Within r²SCAN+SOC, the (010) facet of RuB (ruthenium monoboride) (Immm) (4.9 Å film) is found to have a density of states N(E) averaged over approximately EF ± 0.2 eV of 0.699 states/eV per atom.

Within r²SCAN+rVV10, the (101) surface of AgCuGa4 (P4/mmm) (3.4 Å film) (remark: doubtful: it includes the strain energy of another functional's geometry) is found to have a surface energy σ of 0.85 J/m^2.

Al substituting for Zn in Mg3Zn2 (C2/m) (1 in 12) was studied in r2SCAN, where its energy of substitution equals 0.32 eV.

Within PBEsol, Se substituting for Al in delafossite copper aluminum dioxide (R-3m) (1 in 7) is found to have an energy of substitution of 9.30 eV.

Within PBEsol, a (010)-oriented BaYCuSe3 surface (P2_1/m) (6.1 Å film) is found to have an ionization potential (IP) of 4.30 eV.

TiMn2Ga3 (Cmmm) was studied in PBEsol, where its longitudinal sound speed in the polycrystalline material equals 5.290 km/s, its vt (polycrystal) equals 2.950 km/s and its Debye temperature (elastic) equals 408.9 K.

Within r²SCAN+rVV10, P substituting for S (site 3 of 5) in Sn4PtS10 (P-3m1) (1 in 30) is found to have an energy of substitution of 2.45 eV.

Within HSE06+D3(BJ), an atomically thin sheet of NbF4 (niobium(IV) fluoride) (I4/mmm) (1 layer) is found to have a density of states N(E) averaged over approximately EF ± 0.2 eV of 0.269 states/eV per atom.

Neutral antisite Zn on the Ag sublattice in MgAgZn2 (I-4m2) (32-atom cell) was studied in PBEsol, where its density of states N(E) averaged over approximately EF ± 0.4 eV equals 0.291 states/eV per atom.

The (010) surface of TiMo8 (C2/m) (6.6 Å film) was studied in r2SCAN, where its surface energy σ equals 3.07 J/m^2.

Within SCAN+rVV10, the neutral S self-interstitial in H8CdC4N6S4 (P-1) (46-atom cell) is found to have a theoretical max. energy gap near EF of 2.595 eV and a theoretical energy separation between the highest filled and lowest empty states of 2.595 eV.

a (100)-oriented ZrGaSe surface (P4/nmm) (5.5 Å film) was studied in HSE06, where its theoretical band gap Eg equals 0.00 eV.